Simulation summary

According to HSE06 hybrid DFT, In2GaP3 [I-4m2] (-0.75% biaxial strain in the (001) plane) has a calculated band gap of 1.7 eV.

According to DD-r²SCANH, rhombohedral Al3 In1 N4 [R3m] has a calculated band gap of 3.0 eV.

At the HLE17 level, hexagonal Be1 Cs1 P1 [P-6m2] shows a calculated band gap of 1.6 eV.

At the DFT (PBEsol) level, tetragonal Si1 Y2 [I4/mcm] shows a calculated band gap of 0.0 eV.

At the r2SCAN meta-GGA level, HfB [Cmcm] (on the lattice of NbB) shows a calculated band gap of 0.0 eV. In the lab, unstrained HfB (phase not stated) shows a band gap of 0 eV (a metal, no gap).

At the HSE06 hybrid DFT level, hexagonal Hf2 S1 [P6₃/mmc] (-0.75% biaxial strain in the (0001) plane) shows a calculated band gap of 0.0 eV.

At the r2SCAN meta-GGA level, cubic Bi1 Cu1 Ge1 [F-43m] shows a calculated band gap of 0.0 eV.

At the HSE06 hybrid DFT level, VPSe [Immm] (on the lattice of NbPSe) shows a calculated band gap of 0.0 eV.

At the rVV10 level, rhombohedral C1 Cr1 N1 Zr1 [R3m] (remark: not the ground state) shows a calculated band gap of 0.0 eV.

At the PBEsol+SOC level, tetragonal Co1 Mn2 Zn1 [P4mm] shows a calculated band gap of 0.0 eV.

At the HSE06 hybrid DFT level, trigonal Ge1 Si3 [P3m1] (at 4 GPa) shows a calculated band gap of 0.9 eV.

According to HSE06 hybrid DFT, monoclinic Si4 Sn1 [C2/m] (on the lattice of GeSi4) has a calculated band gap of 0.5 eV.